Computed values

Task: estimate the r2SCAN+U result for Ni2MnO2(BO3) (Pbam).
Answer: density ρ 5.17 g/cm^3 and decomposition energy ΔEd (compound minus competing phases) -29 meV atom⁻¹

Q: What does r2SCAN+rVV10 give for SrSn2 (P63/mmc)?
A: The heat of formation is -0.5 eV per atom.